Computed values

- zircon-type HfSiO4, P–Y complex (P_Si–Y_Hf), orthorhombic C_2v center, charge q = 0: PBEsol at r2SCAN's lattice mean separation of the defect's phosphorus atom from 4 neighbouring oxygen atoms 1.547 Å